Calculated properties

At the r2SCAN ΔSCF on HSE06 geometries level, an N atom (bonded to 1 Al at 1.82 Å and 2 Ga at 1.85 to 1.87 Å; 3.6 Å from the defect's centre; 0.9 Å into the Al0.25Ga0.75N from the interface at the N face (000-1) of Al0.25Ga0.75N) at an N vacancy (charge +1; 2.3 Å into the amorphous Si3N4 from the interface at the N face (000-1) of Al0.25Ga0.75N) in a stack of Si3N4 on the polar faces of Al0.25Ga0.75N (remark: atoms' shifts narrowly missed their lab check; one small model of the interface; includes a wider rearrangement of the stack; a bond of the stack has broken; a lower structure may be missing) shows a N 1s binding energy shift with respect to the same atom without the defect of -2.26 eV.
At the PBEsol ΔSCF on r2SCAN+rVV10 geometries level, an N atom (in CH3N; bonded to C, and to 3 Cu of the surface) of the adsorbed product of the step NMe2* → NMe* + CH3* (earlier: NMe2 is adsorbed alone) on bare (111)-oriented copper surface (areal coverage of 1.14 per square nanometer) (remark: not checked against measurements; the product may have lower forms) shows a core-level N 1s binding-energy shift (relative to N bonded to H and 2 C in gaseous HNMe2, after adding the adsorbate-free surface's work function) of -3.22 eV.
At the r2SCAN ΔSCF on r2SCAN+rVV10 geometries level, an N atom (in C8H25HfN4; bonded to 2 C and Hf; one of 2 alike) of reacted Hf(NMe2)4 (turned into C8H26HfN4O (with H2O from the slab, on Ge and O)) on Ge(100)-(2×1), with one OH and one H on each dimer, and every OH on the same side of the row (coverage 0.78 per nm²) (remark: not checked against measurements; other products may be lower) shows a N 1s XPS chemical shift vs. N bonded to 2 C and one Hf in gaseous tetrakis(dimethylamido)hafnium of -1.25 eV, an initial-state N 1s CLS vs N bonded to 2 C and Hf in Hf(NMe2)4(g) of -0.03 eV and a final-state (FS) term of the N 1s CLS vs. N coordinated by 2 C and Hf in a free TDMAH molecule of -1.22 eV.
At the r2SCAN ΔSCF level, Ca on Al's site next to Zr on Al's site in wurtzite AlN (space group P63mc) (charge 0, atom: N with 2 Al at 1.85 Å, 1 Zr at 2.00 Å and 1 Ca at 2.23 Å, 2.0 Å from the defect) (remark: such values missed their lab check) shows a binding-energy shift of the N 1s photoemission peak from its position in the defect-free material of -0.53 eV, an initial-state term of ΔEB(N 1s) (defective minus perfect crystal) of -0.21 eV and a screening contribution to the N 1s binding-energy shift with respect to the pristine crystal of -0.32 eV.
According to RPBE ΔSCF on r2SCAN+rVV10 geometries, an N atom (bonded to 2 H and C, and to Al of the surface) of intact adsorbed EtNH2 on clean (110)-oriented NiAl surface (areal coverage of 1.08 per square nanometer) (remark: not checked against measurements) has a core-level N 1s binding-energy shift (relative to N bonded to 2 H and C in gaseous EtNH2, after adding the adsorbate-free surface's work function) of 0.02 eV.
According to CCSD(T) with a fixed core hole on r2SCAN+rVV10 geometries, an N atom (bonded to 2 H and C) of gaseous butylamine (BuNH2) (molecule in isolation) has a N 1s binding energy shift relative to N bonded to 3 H in gas-phase NH3 of -0.70 eV.
At the PBEsol ΔSCF on r2SCAN+rVV10 geometries level, an N atom (bonded to 2 C and Hf) of intact adsorbed Hf(NEt2)4 on bare (0001)-oriented ruthenium surface (areal coverage of 0.63 per square nanometer) (remark: not checked against measurements; the hole is probably overscreened in this small cell; a charge-transfer final state, so the main line may lie higher) shows a core-level N 1s binding-energy shift (relative to N bonded to 2 C and Hf in gaseous Hf(NEt2)4, after adding the adsorbate-free surface's work function) of 0.37 eV.
According to r2SCAN ΔSCF on r2SCAN+rVV10 geometries, an N atom (bonded to 2 C and Si) of intact adsorbed SiMe2(NMe2)2 on clean (111)-oriented Cu2O surface (areal coverage of 0.81 per square nanometer) (remark: not checked against measurements; another termination may be more stable; the surface is metastable, as it has a lower form) has a change in N 1s binding energy from that of N bonded to one Si and 2 C in bis(dimethylamino)dimethylsilane vapour of 0.35 eV, an initial-state term of the nitrogen 1s core-level shift (CLS), taking nitrogen bonded to 2 C and Si in an isolated (CH₃)₂Si[N(CH₃)₂]₂ molecule as zero of 1.79 eV and a final-state contribution to the N 1s binding-energy shift relative to N bonded to 2 C and Si in gas-phase SiMe2(NMe2)2 of -1.44 eV.
At the HSE06 ΔSCF on r2SCAN+rVV10 geometries level, an N atom (in C6H14N; bonded to 2 C, and to In of the surface) of the adsorbed product of the step SiH3(NiPr2) → SiH3* + NiPr2* on clean (110)-oriented InAs surface (areal coverage of 0.64 per square nanometer) (remark: not checked against measurements; the product may have lower forms) shows a N 1s core-electron binding energy shift (ΔCEBE) relative to N attached to 2 C and Si in an isolated SiH3(NiPr2) molecule of -2.45 eV.
According to HSE06 ΔSCF on r2SCAN+rVV10 geometries, an N atom (in C7H11NZr; bonded to 2 C and Zr; accepting an H bond from O) of the adsorbed product of the step O-H* + O-Zr(C5H5)(NMe2)2* → (O)2Zr(C5H5)(NMe2)* + HNMe2 (earlier: ZrCp(NMe2)3 binds at O-H and loses NMe2 as HNMe2) on hydroxylated (0001) surface of α-Al2O3 with a bridging OH density of 15.3 nm⁻² (areal coverage of 0.73 per square nanometer) (remark: not checked against measurements; the product may have lower forms) has a N 1s core-level binding-energy shift relative to N bonded to 2 C and Zr in gaseous ZrCp(NMe2)3, averaged over 3 such atoms of -1.26 eV.
At the PBEsol ΔSCF on r2SCAN+rVV10 geometries level, an N atom (bonded to N and O) of intact adsorbed N2O on pristine anatase TiO2(101) (areal coverage of 0.86 per square nanometer) (remark: not checked against measurements; less sure, as electrons probably drifted into a level that the hole pulls down) shows a core-level N 1s binding-energy shift (relative to N bonded to N and O in gaseous N2O) of -1.42 eV.
According to HSE06 ΔSCF, an N atom (bonded to 4 Ga at 1.92 to 2.00 Å; 2.0 Å from the defect's centre; 1.5 Å into the GaN from the interface at the Ga face (0001) of GaN) at a Ga dangling bond (backed by three N) (charge 0; spin moment 1 μB; 0.8 Å into the GaN from the interface at the Ga face (0001) of GaN) in a stack of GaN(0001)–Al2SiO5 interface structure (remark: atoms' shifts narrowly missed their lab check; one small model of the interface; the mean of any spin-split line) has a shift in the nitrogen 1s core-electron binding energy from its mean inside the pristine GaN of -0.01 eV.